Simulation summary

MgYRh (P-62m), (10-10) surface, 18.8 Å film
functional: r2SCAN+SOC
density of electronic states g(E) within roughly 0.2 eV on either side of the Fermi level: 0.493 states/eV per atom

LaBaNO (R3m), (11-20) face, 11.3 Å film
functional: PBEsol+D3
ionization energy: 2.23 eV